Computed values

According to AM05, LuLaO3 in P3m1 (+1.5% uniaxial strain along [11-20], other dimensions held) has a conduction-band effective mass of 1.08 m₀.
At the DFT-PBEsol level, Cu3AsSeS3 in Ama2 shows a density of states within about 0.4 eV of the Fermi energy of 0.320 states/eV per atom and a total-energy difference E − E(ordered Cm) of 2.744 meV/atom.